Calculated properties

HSE06 ΔSCF on r²SCAN+rVV10 geometries run on hydroxylated (-111) surface of monoclinic HfO2 (2.3 terminal OH/nm², 2.3 bridging OH/nm², 2.3 H2O/nm²), N atom (bonded to 2 C and Hf, and to Hf of the surface) of intact adsorbed Hf(NEtMe)4, adsorbed at a surface density of 0.76 × 10¹⁴ per cm² (remark: its lab check passed, but had no case like this; at best metastable, as a reacted form is lower; a bond of the surface opens) finished: BE(N 1s) relative to E_vac of the surface prior to adsorption (single-line experimental calibration) = 402.82 eV
HSE06 ΔSCF on r²SCAN+rVV10 geometries run on bare α-quartz SiO2(0001), closed by siloxane bridges, C atom (in C9H24HfN3; bonded to 3 H and N; one of 3 alike) of the adsorbed product of the step Hf(NEtMe)4 → Hf(NEtMe)3* + NEtMe*, coverage 0.70 per nm² (remark: not checked against measurements; the product may have lower forms) finished: core-level shift of C 1s, referenced to C bonded to 3 H and N in isolated Hf(NEtMe)4, mean of 4 such atoms = 0.33 eV